Ca2MnO4 (I4/mmm); r²SCAN+U; highest magnetic moment on any atom: 2.47 μ_B; magnetization: 0.00 T; FM stabilisation energy against the most favourable competing order: -70 meV per magnetic atom; vs experiment: ordered moment 2 μB (tetragonal, for Mn, 4.2 K)
UHf2Mo2 (R-3m, No. 166); PBE; highest magnetic moment on any atom: 0.24 μ_B; magnetization: 0.03 T; absolute spin polarisation at the Fermi level: 17 %; FM stabilisation energy against the most favourable competing order: 0.0 meV per magnetic atom
UFeSi2 (Pnma, No. 62); r2SCAN; highest magnetic moment on any atom: 2.08 μ_B; magnetization: 0.00 T; absolute spin polarisation at the Fermi level: 0.0 %; FM stabilisation energy against the most favourable competing order: -13 meV per magnetic atom
Cs2CrCl6 (Fm-3m, No. 225); r²SCAN+U (remark: the magnetic order is undecided); highest magnetic moment on any atom: 2.06 μ_B; magnetization: 0.09 T; FM stabilisation energy against the most favourable competing order: 1 meV per magnetic atom
MnFe3Ge2O8 (R3m, No. 160); r2SCAN; highest magnetic moment on any atom: 4.14 μ_B; magnetization: 0.00 T; FM stabilisation energy against the most favourable competing order: -15.6 meV per magnetic atom
BaPuF6 (C2, No. 5); r2SCAN (remark: the magnetic order is undecided); highest magnetic moment on any atom: 3.56 μ_B; magnetization: 0.41 T
U2SbN2 (I4/mmm, No. 139); r2SCAN; highest magnetic moment on any atom: 1.37 μ_B; magnetization: 0.37 T; absolute spin polarisation at the Fermi level: 98 %; FM stabilisation energy against the most favourable competing order: 29 meV per magnetic atom
CoMnF6 (C2); r²SCAN+U; highest magnetic moment on any atom: 3.25 μ_B; magnetization: 0.00 T; FM stabilisation energy against the most favourable competing order: -81 meV per magnetic atom
TlLaCo2O6 (P21, No. 4); r²SCAN+U; highest magnetic moment on any atom: 2.91 μ_B; magnetization: 0.41 T; FM stabilisation energy against the most favourable competing order: 27 meV per magnetic atom
FeCo2B (I-4, No. 82); PBE; highest magnetic moment on any atom: 2.28 μ_B; magnetization: 1.37 T; absolute spin polarisation at the Fermi level: 43 %; FM stabilisation energy against the most favourable competing order: 82.4 meV per magnetic atom
Ca3AgOsO6 (R-3c); r2SCAN; highest magnetic moment on any atom: 1.34 μ_B; magnetization: 0.00 T; FM stabilisation energy against the most favourable competing order: -32 meV per magnetic atom
Sr2NiAl2O7 (P-421m, No. 113); r2SCAN; highest magnetic moment on any atom: 2.04 μ_B; magnetization: 0.00 T; FM stabilisation energy against the most favourable competing order: -21.7 meV per magnetic atom